Computed values

Compound	Space group	Case	Method	Remark	Result
Mo3WN2	Imm2, no. 44	(100) facet, 6.3 Å film	PBEsol	-	average DOS within approximately ±0.2 eV of the Fermi level 0.659 states/eV per atom
MoTiN2	P3m1, no. 156	-	PBE	-	lattice parameter a 2.873 Å; c 11.11 Å
Ta2Ba4O9	P6_3/m, no. 176	Mo substituting for Ta, 1 in 4	PBEsol	-	computed maximum bandgap in the neighbourhood of the Fermi energy 2.829 eV; computed HOMO-LUMO gap 0.148 eV
PtFe3Ni4	I4/mmm, no. 139	-	MACE-MPA-0 (machine-learned potential)	-	enthalpy of formation -0.10 eV atom⁻¹
GeTe	-	(11-20) film, about 13 Å thick, with Sn for the outermost Ge	RPBE	-	computed direct gap Eg,dir 0.300 eV
NbTaY2O8	Immm, no. 71	-	r2SCAN	doubtful: it includes the strain energy of another functional's geometry	enthalpy of formation -3.35 eV atom⁻¹
Zr2Hf3C5	R-3m, no. 166	-	LDA	doubtful: it includes the strain energy of another functional's geometry	enthalpy of formation -0.97 eV atom⁻¹
TaTi	Pm-3m	(110) surface, 11.6 Å film	PBE	-	average DOS within approximately ±0.2 eV of the Fermi level 1.829 states/eV per atom
trigonal NaK3Se2O8	-	-	PBEsol	-	enthalpy of formation -1.45 eV atom⁻¹
orthorhombic Ta3N5	-	(001) facet, 5.2 Å film	PBE	-	average nearest-neighbor distance 1.942 Å; extent of the slab's atomic coordinates along the surface normal 4.185 Å; shortest interatomic distance d_min 1.886 Å
In2ZnS4	Fd-3m, no. 227	neutral In vacancy, 28-atom cell, from the pure elements	PBEsol	doubtful: it includes the strain energy of another functional's geometry	ΔEf 4.69 eV
PtPdS2	Pmm2, no. 25	-	PET-OMAD-S (machine-learned potential)	-	V/N 18.3 Å³/atom
α-ZnCl2	-	(110) facet, 6.2 Å film	HSE06@PBE	-	CBM depth below vacuum 3.40 eV
GeSb2Se4	R3m, no. 160	-	HSE06	doubtful: the step to a band edge, which was taken from another method's bands, may not hold here	computed direct gap Eg,dir 0.330 eV
NiSi	-	(001) film, about 8 Å thick, with Ge for the outermost Si	PBE	-	average DOS within approximately ±0.2 eV of the Fermi level 0.396 states/eV per atom
ThCN	C2/m, no. 12	Zr substituting for Th, 1 in 8	HSE06	-	computed maximum bandgap in the neighbourhood of the Fermi energy 2.335 eV; computed HOMO-LUMO gap 2.335 eV